Simulation summary

Calculations on orthorhombic RbLaAs in Imm2, #44 (using the KLaAs cell parameters) with r2SCAN meta-GGA yield a N(E) within ~0.2 eV of E_F of 0.555 states/eV per atom.
Calculations on Nb6FeBi2 in P-62m (-4.5% biaxial strain in the (11-20) plane, other dimensions held) with r2SCAN meta-GGA (remark: doubtful: the cells may differ in a second way, such as a distortion that only some of them made, so their differences needn't come from the stated change) yield a d_min(Nb–first shell) of 2.408 angstrom.
Calculations on Cu2ZnGeS4 in Pmn21 (at 12 GPa) with r2SCAN meta-GGA yield a 50th-percentile optical transition energy of 5.883 eV.
With PBE0, we obtain for HfRe2S3Se2Te in Cm (remark: doubtful: the step to a band edge, which was taken from another method's bands, may not hold here) a computed min. direct gap of 2.168 eV.